silver (Fm$\bar{3}$m), platinum replacing silver at the pure edge (1/2)⟨110⟩ dislocation, Burgers vector b = 1/2⟨110⟩, ξ = ⟨112⟩, glide on (111), linear defect density of 1 per 9.9 Å by RPBE on PBEsol geometries (remark: the same calculation in r2SCAN missed its lab check) -> binding energy to the dislocation (positive = attractive) 0.03 eV
silicon carbide (P6$_3$mc), P substituting for C at the C core of an intrinsic (vacancy-type) Frank partial, polytype 4H, Burgers vector b = 1/4[0001], line sense ⟨11-20⟩, fault lying in (0001), best core structure located, defects 12.3 Å apart along the core by HSE06 on r2SCAN geometries (remark: the same calculation in r2SCAN missed its lab check in Si) -> E$_b$ to the dislocation (q = +1, E$_b$ > 0 attractive) 2.32 eV
GaAs (F-43m), Ge on As's site at the Ga core of the 90° Shockley partial, Burgers vector 1/6⟨112⟩, line along ⟨110⟩, glide plane (111), core structure: glide set, with the double-period reconstruction, one defect per 16.0 Å of line by r2SCAN (remark: this method missed its lab check in Si; includes the potential of a charged line, which depends on the cell) -> defect–dislocation binding energy at midgap E$_F$, q = +1 at the core and q = -1 in the bulk, positive for attraction 0.15 eV, E$_b$ to the dislocation (q = -1, E$_b$ > 0 attractive) 0.09 eV
aluminum nitride (P6$_3$mc), Be substituting for Al at a c-type threading screw dislocation (TSD), b = [0001], u = [0001], lowest-energy core of those found, linear defect density 1/(10.0 Å) by dielectric-dependent r2SCAN hybrid on r2SCAN geometries (remark: the same calculation in r2SCAN missed its lab check in Si) -> E$_b$ to the dislocation (q = -1, E$_b$ > 0 attractive) 2.24 eV
indium phosphide (F$\bar{4}$3m), Ga_P at the P core of the 30° Shockley partial dislocation, Burgers vector 1/6⟨112⟩, line along ⟨110⟩, glide plane (111), core structure: glide set, with its core atoms paired along the line, one defect per 16.7 Å of line by HSE06 on r2SCAN geometries (remark: the same calculation in r2SCAN missed its lab check in Si) -> E$_b$ to the dislocation (q = 0, E$_b$ > 0 attractive) 1.41 eV, E$_b$ to the dislocation (q = -1, E$_b$ > 0 attractive) 1.31 eV, E$_b$ to the dislocation (q = -2, E$_b$ > 0 attractive) 1.25 eV
silicon (Fd$\bar{3}$m), substitutional S on the Si site at a perfect 60° dislocation, Burgers vector 1/2⟨110⟩, line along ⟨110⟩, glide plane (111), core structure: glide set, with a 5/7 ring and its core atoms paired along the line, one defect per 15.4 Å of line by r2SCAN (remark: this method missed its lab check) -> E$_b$ to the dislocation (q = 0, E$_b$ > 0 attractive) 1.95 eV
niobium (Im$\bar{3}$m), Y_Nb at the 1/2⟨111⟩ screw dislocation, b = 1/2⟨111⟩, ξ ∥ ⟨111⟩, defect repeated periodically every 8.5 Å along the line by RPBE on PBEsol geometries (remark: the same calculation in r2SCAN missed its lab check in other metals) -> binding energy to the dislocation (positive = attractive) 0.36 eV
gallium nitride (P6$_3$mc), Ga vacancy at the perfect screw dislocation in the basal plane, Burgers vector 1/3⟨11-20⟩, line along ⟨11-20⟩, core structure: shuffle set, in the middle of a six-membered ring, one defect per 12.7 Å of line by HSE06 on r2SCAN geometries (remark: the same calculation in r2SCAN missed its lab check in Si; the core shifts or is rebuilt, so it depends on the defects' spacing) -> E$_b$ to the dislocation (E$_b$ > 0 attractive), E$_F$ − E$_{VBM}$ = 0.16 eV 4.73 eV, E$_b$ to the dislocation (E$_b$ > 0 attractive), E$_F$ − E$_{VBM}$ = 2.98 eV 2.09 eV